Simulation summary

When the PtBiS (001) surface (P2_13) (9.4 Å film) is calculated with MS-B86bl, the electron work function is 4.38 eV. We ran TASK on the Zr2RuZn (110) surface (P4/mmm) (4.6 Å film) and found that its electron work function is 3.53 eV. When a (10-10) thin film of Ta2Nb (about 12 Å thick ({211} on the underlying cubic axes), with Zr for the outermost Ta) is calculated with DFT-r2SCAN, the electron work function is 3.20 eV. We ran HSEsol on the (110) surface of Ti2MoCu (Fm-3m) (8.7 Å film) and found that its electron work function is 4.49 eV. When the Sc5Bi4Se (110) surface (I4/mmm) (11.7 Å film) is calculated with vdW-DF2, the electron work function is 3.90 eV. When the (100) surface of FrAgF5 (C2/m) (8.9 Å film) is calculated with DFT-r2SCAN, the electron work function is 8.66 eV. We ran HSEsol on a (110) thin film of MgNbCo2 (about 11 Å thick) (remark: doubtful) and found that its electron work function is 4.33 eV. We ran TM on the YIrGe (110) surface (Pnma) (7.2 Å film) and found that its electron work function is 3.82 eV. When the YScAsTe (11-20) surface (R3m) (4.0 Å film) is calculated with r²SCAN+D3(BJ)-ATM, the electron work function is 3.90 eV. When the Sr2AgGa (010) surface (Amm2) (9.1 Å film) is calculated with DFT-r2SCAN, the electron work function is 2.80 eV. When the (101) surface of Ru2PtAl3 (P4/mmm) (8.6 Å film) is calculated with DFT-r2SCAN, the electron work function is 3.92 eV. When the Mg5TiIr6 (001) surface (Immm) (13.0 Å film) is calculated with HISS, the electron work function is 4.13 eV. When the (110) surface of TiRhCoSn (F-43m) (4.4 Å film) is calculated with DFT-PBEsol (remark: not the ground state), the electron work function is 4.18 eV. When the FeCo3Ni4 (11-20) surface (R3m) (3.7 Å film) is calculated with DFT-PBEsol, the electron work function is 4.58 eV. When a (11-20) thin film of ScAuIn (about 9 Å thick) is calculated with DFT-HSE06, the electron work function is 4.44 eV. When the Ta5Fe (101) surface (P4/mmm) (12.1 Å film) is calculated with DFT-HSE06, the electron work function is 3.66 eV. We ran MGGAC on the (110) surface of HfAlC2 (P4/mmm) (11.3 Å film) and found that its electron work function is 4.44 eV. We ran DFT-r2SCAN on the MnRhAs (11-20) surface (P6_3mc) (4.0 Å film) and found that its electron work function is 4.34 eV. When the Co2CuAl3 (101) surface (P4/mmm) (10.8 Å film) is calculated with DFT-PBEsol, the electron work function is 4.25 eV. When the LaPt2B2C (100) surface (I4/mmm) (5.8 Å film) is calculated with MVS, the electron work function is 3.91 eV. When a (100) thin film of AuGeTe4 (about 10 Å thick (on the ordered crystal's own axes)) is calculated with optB88-vdW, the electron work function is 4.91 eV. When the PtAu2 (10-10) surface (P-3m1) (12.2 Å film) is calculated with DFT (LDA), the electron work function is 5.54 eV. We ran DFT-HSE06 on the ScPdP (10-10) surface (P-62m) (22.6 Å film) and found that its electron work function is 2.72 eV. When the FeCo3Ni8 (10-10) surface (P-31m) (11.0 Å film) is calculated with DFT (LDA), the electron work function is 4.34 eV.